Computed values

## Ga3Ge6N11 (Cm), no spin
DFT (r2SCAN) results
heat of formation: -0.23 eV per atom

## NiFeHTeO6 (P1, no. 1)
r²SCAN+U results
heat of formation: -1.29 eV per atom

## BeGa2GeN4 (I-4, no. 82)
DFT (r2SCAN) results
heat of formation: -0.69 eV per atom

## Y2S3 (R-3c)
SCAN results
heat of formation: -2.40 eV per atom
observed: Y2S3 (P21/m): formation enthalpy -2.446 eV/atom (298 K)

## InZr2SiN5 (Pnma, no. 62)
DFT (r2SCAN) results
heat of formation: -1.16 eV per atom

## magnesium dimolybdate (MgMo2O7) (P2_1/c, no. 14)
DFT (r2SCAN) results
heat of formation: -2.32 eV per atom

## Ag4RuO5 (C2/c, no. 15)
DFT (r2SCAN) results
heat of formation: -0.47 eV per atom

## Sc2Fe3Co (P6_3/mmc, no. 194)
DFT (r2SCAN) results
heat of formation: -0.23 eV per atom

## Sr2CoN2 (I4/mmm)
DFT (r2SCAN) results
heat of formation: -0.69 eV per atom

## TlCuFe2Se2S2 (Pm, no. 6)
DFT (r2SCAN) results
heat of formation: -0.47 eV per atom

## zircon-type yttrium arsenate (I4_1/amd, no. 141)
DFT (r2SCAN) results
heat of formation: -2.62 eV per atom

## ordered ScSn0.5Ge0.5 (P2_1/m, no. 11)
DFT (r2SCAN) results
heat of formation: -0.73 eV per atom

## Pt2CrTiO6 (P-1, no. 2)
r²SCAN+U results
heat of formation: -1.81 eV per atom

## HfTi2N4 (Pnma, no. 62)
DFT (r2SCAN) results
heat of formation: -1.71 eV per atom

## LiAl(CO3)2·10H2O (P-1, no. 2)
r²SCAN+rVV10 results
heat of formation: -1.31 eV per atom

## Sn2Te2S (R-3m, no. 166)
rev-vdW-DF2 results
heat of formation: -0.27 eV per atom

## Co3AlTiO8 (R-3m)
hybrid DFT (HSE06) results
heat of formation: -1.96 eV per atom

## Ca3Al2Si3O12 garnet
DFT (r2SCAN) results
heat of formation: -3.31 eV per atom
observed: formation enthalpy -6632.9 kJ/mol (grossular, 298 K)

## MgTi2CN2 (P-3m1, no. 164)
DFT (PBEsol) results
heat of formation: -1.25 eV per atom

## Ni6FeO7 (R-3)
r²SCAN+U results
heat of formation: -1.26 eV per atom

## BiFeO4 (I41md)
r²SCAN+U results
heat of formation: -1.26 eV per atom

## PtSnF7 (C2/c, no. 15)
r²SCAN+rVV10 results
heat of formation: -2.04 eV per atom

## PrGaAl (P-6m2, no. 187)
DFT (r2SCAN) results
heat of formation: -0.69 eV per atom

## Sn2Nb2O5 (P-1, no. 2)
r²SCAN+rVV10 results
heat of formation: -2.22 eV per atom